Computed values

wadeite-type Rb₂HfSi₃O₉ by r²SCAN+rVV10 -> volume 14.4 Å³/atom
Mg₄Zr (No. 12) by r2SCAN -> formation energy 0.00 eV/atom
NaBa₇Nb₄V₄O₂₄ (No. 8) by HSE06 -> volume 12.9 Å³/atom
Sm₂MnRhO₆ (No. 2) by HSE06 -> formation energy -2.55 eV/atom
Sr₇W₄O₁₉ (No. 12) by r²SCAN+rVV10 -> formation energy -3.01 eV/atom
Rh₂HfIn (No. 139), neutral v_In center, In-rich by r2SCAN -> formation energy 2.62 eV
Ca₃NiSn₃ (No. 12), (2 0 1̄) facet, nonmagnetic calculation by r2SCAN -> work function 2.70 eV
Sc₃PN (No. 62), (0 0 1) facet by r2SCAN -> surface energy 1.52 J/m2
rhodium diarsenide (No. 14) by the study of doping limits (r²SCAN, against HSE06's band edges) -> n-type doping limit below the conduction-band bottom -0.89 eV, p-type doping limit above the valence-band top -0.95 eV, lower doping limit -0.95 eV
Lu₂O₂(O₂) (No. 12) by r2SCAN -> density 9.47 g/cm³, energy above competing phases 25 meV/atom, cohesive energy 6.53 eV/atom
Mn₂FeGe₅ (No. 118) by r2SCAN -> net magnetic moment 0.00 μB/atom
Sc₃MoN₄ (No. 221) by HSE06 -> largest atomic moment 1.36 μB, magnetisation 0.00 T
CdZn3Te4 (I-42m) by r2SCAN -> density 5.65 g/cm³, energy above competing phases 7 meV/atom, cohesive energy 2.38 eV/atom
cuprous aluminate (No. 122) by HSE06 -> calculated band gap 1.57 eV
La₂₇Ir₁₇Zn (No. 1), (1̄ 1 1) facet by r2SCAN -> surface energy 0.77 J/m2
HoNiSi (No. 62) by r2SCAN (remark: 4f moments left out) -> net magnetic moment 0.00 μB/atom